When FrBrCl (I4/mmm) is calculated with r2SCAN+rVV10, the average Bader volume of Fr is 43.1 Å³, the average Bader volume of Br is 38.3 Å³ and the average Bader volume of Cl is 35.0 Å³. We ran r2SCAN on La3Rh6Ge5 (Pmmn) and found that its average Bader volume of La is 21.0 Å³, its average Bader volume of Rh is 19.4 Å³ and its average Bader volume of Ge is 17.4 Å³. When Ni2Pt (P-1) is calculated with r2SCAN, the average Bader volume of Ni is 10.3 Å³ and the average Bader volume of Pt is 16.3 Å³. When Na2Tl(CO3)(PO4) (P2_1/m) is calculated with r2SCAN, the average Bader volume of Na is 8.9 Å³, the average Bader volume of Tl is 15.8 Å³, the average Bader volume of C is 3.5 Å³, the average Bader volume of P is 2.9 Å³ and the average Bader volume of O is 16.8 Å³. We ran r2SCAN+U+rVV10 on CuCdCl4·4H2O (P-1) and found that its average Bader volume of Cu is 10.4 Å³, its average Bader volume of Cd is 15.8 Å³, its average Bader volume of O is 16.5 Å³, its average Bader volume of H is 1.8 Å³ and its average Bader volume of Cl is 28.4 Å³. When CoZn2Ga (Pmmn) is calculated with r2SCAN, the average Bader volume of Co is 13.0 Å³, the average Bader volume of Zn is 12.4 Å³ and the average Bader volume of Ga is 13.5 Å³. We ran r2SCAN on IrZn4 (Im-3m) and found that its average Bader volume of Ir is 23.5 Å³ and its average Bader volume of Zn is 17.4 Å³. We ran r2SCAN+rVV10 on Nb3BrCl7 (Cm) and found that its average Bader volume of Nb is 13.3 Å³, its average Bader volume of Br is 27.2 Å³ and its average Bader volume of Cl is 26.4 Å³. We ran r2SCAN on V4AuInC2 (P-6m2) and found that its average Bader volume of V is 9.5 Å³, its average Bader volume of Au is 21.0 Å³, its average Bader volume of In is 21.2 Å³ and its average Bader volume of C is 10.9 Å³. We ran r2SCAN+rVV10 on PS2 (P2_1) and found that its average Bader volume of P is 17.2 Å³ and its average Bader volume of S is 24.8 Å³. When Sr2CaPd4Sn3 (P-4m2) is calculated with r2SCAN, the average Bader volume of Sr is 20.3 Å³, the average Bader volume of Ca is 14.1 Å³, the average Bader volume of Pd is 26.5 Å³ and the average Bader volume of Sn is 26.6 Å³. When YMnFeP2 (I-4m2) is calculated with r2SCAN, the average Bader volume of Y is 14.5 Å³, the average Bader volume of Mn is 11.1 Å³, the average Bader volume of Fe is 11.7 Å³ and the average Bader volume of P is 18.5 Å³. We ran r2SCAN on FeRh5Ga2 (I4/mmm) and found that its average Bader volume of Fe is 10.4 Å³, its average Bader volume of Rh is 15.5 Å³ and its average Bader volume of Ga is 10.5 Å³. We ran r2SCAN on Pt2Ag3Au2 (C2/m) and found that its average Bader volume of Pt is 17.9 Å³, its average Bader volume of Ag is 15.0 Å³ and its average Bader volume of Au is 17.9 Å³. When Zr2TiZn6 (P6/mmm) is calculated with r2SCAN, the average Bader volume of Zr is 15.5 Å³, the average Bader volume of Ti is 12.5 Å³ and the average Bader volume of Zn is 17.3 Å³. We ran r2SCAN+rVV10 on C6H5FeO5S (C2/c) and found that its average Bader volume of Fe is 9.7 Å³, its average Bader volume of H is 6.0 Å³, its average Bader volume of C is 8.9 Å³, its average Bader volume of O is 18.5 Å³ and its average Bader volume of S is 22.0 Å³. When CoS2 (Pnnm) is calculated with r2SCAN, the average Bader volume of Co is 9.7 Å³ and the average Bader volume of S is 16.7 Å³. We ran r2SCAN on NbCo3In2 (P4/mmm) and found that its average Bader volume of Nb is 13.9 Å³, its average Bader volume of Co is 14.2 Å³ and its average Bader volume of In is 17.1 Å³. When Y12Cu6In (Im-3) is calculated with r2SCAN, the average Bader volume of Y is 20.9 Å³, the average Bader volume of Cu is 28.1 Å³ and the average Bader volume of In is 49.5 Å³. We ran r2SCAN on Y2NiIn2Sn4 (Cmmm) and found that its average Bader volume of Y is 17.3 Å³, its average Bader volume of Ni is 15.4 Å³, its average Bader volume of In is 24.0 Å³ and its average Bader volume of Sn is 29.8 Å³. We ran r2SCAN on Sc3Cu2Zn4 (C2/m) and found that its average Bader volume of Sc is 11.6 Å³, its average Bader volume of Cu is 18.9 Å³ and its average Bader volume of Zn is 18.9 Å³. We ran r2SCAN on VCrIr6 (P-6m2) and found that its average Bader volume of V is 8.4 Å³, its average Bader volume of Cr is 8.7 Å³ and its average Bader volume of Ir is 15.5 Å³. When BaIr5Si3 (Cmcm) is calculated with r2SCAN, the average Bader volume of Ba is 23.3 Å³, the average Bader volume of Ir is 19.8 Å³ and the average Bader volume of Si is 10.4 Å³. We ran r2SCAN on WMnAs2 (Pmn2_1) and found that its average Bader volume of W is 15.8 Å³, its average Bader volume of Mn is 10.9 Å³ and its average Bader volume of As is 18.9 Å³. We ran r2SCAN on MoRh5Pt2 (Pbam) and found that its average Bader volume of Mo is 12.0 Å³, its average Bader volume of Rh is 14.0 Å³ and its average Bader volume of Pt is 16.2 Å³. We ran r2SCAN on YNi5Al7 (Imm2) and found that its average Bader volume of Y is 14.5 Å³, its average Bader volume of Ni is 19.0 Å³ and its average Bader volume of Al is 10.0 Å³. When Sc7PS5 (Cmcm) is calculated with r2SCAN, the average Bader volume of Sc is 11.9 Å³, the average Bader volume of P is 30.2 Å³ and the average Bader volume of S is 24.5 Å³. When C26H28O2S4 (P-1) is calculated with r2SCAN+rVV10, the average Bader volume of C is 9.4 Å³, the average Bader volume of H is 6.5 Å³, the average Bader volume of O is 18.6 Å³ and the average Bader volume of S is 23.5 Å³. We ran r2SCAN on V2CoAl (I4/mmm) and found that its average Bader volume of V is 12.4 Å³, its average Bader volume of Co is 16.7 Å³ and its average Bader volume of Al is 9.0 Å³. We ran r2SCAN on HgCrPoO6 (C2/c) and found that its average Bader volume of Hg is 22.9 Å³, its average Bader volume of Cr is 6.3 Å³, its average Bader volume of Po is 16.2 Å³ and its average Bader volume of O is 14.6 Å³. We ran r2SCAN on La2YAu2Zn2Si4 (Immm) and found that its average Bader volume of La is 21.9 Å³, its average Bader volume of Y is 17.4 Å³, its average Bader volume of Au is 21.3 Å³, its average Bader volume of Zn is 19.5 Å³ and its average Bader volume of Si is 20.5 Å³. We ran r2SCAN on Ti2TcRu (Fm-3m) and found that its average Bader volume of Ti is 9.3 Å³, its average Bader volume of Tc is 19.5 Å³ and its average Bader volume of Ru is 20.1 Å³.